RPBE//r2SCAN+rVV10 run on a-SiO2 surface, OH coverage 4.1 nm⁻², etch step (*O)3SiF + HF(g) + NH3(g) → (*O)2SiF2 + *OH + NH3(g) (HF breaking the Si-O back bond, with NH3 as the proton's relay), at a site where one Si atom starts bonded to F at 1.59, O at 1.60, O at 1.63, O at 1.63 Å, 1.45 nm² cell (remark: r2SCAN+rVV10 missed its lab check on barriers; a better way to the gas may need less; one patch of a glass that a learned potential made; one site of one small amorphous model; the reference surface relaxed to a lower form; the surface is metastable, as it has a lower form) finished: overall activation energy with desorption included, taken as the largest climb from any state to a later one = 0.80 eV